First-principles data

crystal	case	functional	isotropic HFCC for ¹³C [MHz]	b(¹³C) (where A∥ = a + 2b) [MHz]	∫(ρ↑ − ρ↓) dV over the atom's Voronoi cell [electrons]	integrated s spin density inside the atomic PAW sphere [electrons]	PAW-sphere p spin population of the atom [electrons]
diamond (C)	Sc_C, charge 0, spin 1/2, about Cs symmetry, nucleus: C with 4 C at 1.46 to 1.56 Å, 1.46 Å from the atom with the most spin, mean of 2 alike	hybrid DFT (HSE06)	-7.77	0.96	-0.002	-0.001	-0.005
4H-SiC	C_Si-Cl_C, 4H polytype, charge +2, spin 1/2, on the hexagonal site of Si and the quasi-cubic site of C, about Cs symmetry, nucleus: C with 1 C at 1.57 Å and 3 Si at 1.91 to 1.95 Å, 1.57 Å from the atom with the most spin, mean of 2 alike	hybrid DFT (HSE06)	-17.2	1.71	0.015	-0.003	-0.008